First-principles data

r2SCAN predicts that orthorhombic Mg2Au2Zn [Immm] has a d_NN(Au–Zn) of 2.57 Å and a d_NN(Mg–Au) of 2.81 Å.